- H-covered Si(110), band of the Si-H stretch of SiH bonded to Ge and two Si (2 modes per cell) at the reacting site before the step H* + H* → H2(g) (at two bonded surface atoms (Si-H and Ge-H)), 1.3 nm² cell: PBEsol (remark: not checked against measurements) infrared band strength per cell for out-of-plane polarisation 17 km/mol
- α-cristobalite SiO2(101) with a single-silanol density of 4.9 nm⁻², band of the Si-O stretch of OH bonded to Si (mixed with the bend of OH bonded to Si; motion of the slab's own bonds; 4 modes per cell) at the reacting site before the step O-H* + Hf(MeCp)2Me(OMe) → O-Hf(MeCp)2(OMe)* + CH4, cell covering 1.6 square nanometres: rev-vdW-DF2 (remark: not checked against measurements) infrared band strength per cell for out-of-plane polarisation 320 km/mol